Calculated properties

NdSF [P4/nmm], (001) surface, ending in S over Nd by r2SCAN (remark: 4f levels left out) -> theoretical band gap energy at the crystal face 1.66 eV
Ag2IrF8 [#12] by r²SCAN+rVV10 -> m(Ag) 0.37 Bohr magnetons, m(Ir) 0.83 Bohr magnetons
rhombohedral perovskite LaAlO3, native lanthanum interstitial by r²SCAN with HSE06 band edges -> (3+/2+) defect level above the top of the valence band 3.97 eV, (3+/2+) defect level below the bottom of the conduction band 1.34 eV, (2+/0) defect level above the top of the valence band 4.83 eV, (2+/0) defect level below the bottom of the conduction band 0.48 eV
Sr3In2P4 [Pnnm], In on Sr's site, site 2a at 0 0 0 by DD-RSH-CAM (remark: further charges may be stable) -> (+/0) defect level above the top of the valence band 1.07 eV, (+/0) defect level below the bottom of the conduction band 0.37 eV, (0/-) defect level above the top of the valence band 1.26 eV, (0/-) defect level below the bottom of the conduction band 0.18 eV
rhombohedral SbI3 [#148], oxygen on the iodine site, in equilibrium with the phases into which the crystal would decompose by r²SCAN+rVV10 with HSE06 band edges (remark: further charges may be stable) -> midgap formation energy 0.64 eV
Bi2In4S9 [P-3c1], interstitial S, in the growth that favours it most by r²SCAN with HSE06 band edges (remark: further charges may be stable) -> defect formation energy at the valence band maximum (q = -2) 4.31 eV
C8H16CoO12 [P-1], (001) surface, ending in H over H and O by r²SCAN+U+rVV10 -> local magnetic moment of the topmost Co atoms 2.62 Bohr magnetons
CsNaTiO3 [#63], cesium-on-sodium antisite by r²SCAN with HSE06 band edges -> full width at half maximum of the emission band at 300 K for electron capture at charge +1 0.78 eV